Computed values

Crystal & Case & Functional & Remark & Absolute IR intensity A per cell (E-field perpendicular to the surface) [km/mol] \\
\hline
otherwise H-covered Si(001)-2×1 & band of the scissor of SiH2 bonded to Ge and Si (one mode per cell) at the reacting site after the step Si2H6(g) → Si2H5* + H* (at the two atoms of one dimer (bare Si and bare Ge)), 2.4 nm² cell & DFT-PBEsol & not checked against measurements; the product may have lower forms & 7.9 \\